Ti4Fe2As3 (Amm2), (010) surface, 11.1 Å film by PBEsol+DMFT -> largest long-lived d-shell local moment in the paramagnetic state 2.283 μ_B, largest instantaneous d-shell moment m_inst 2.571 μ_B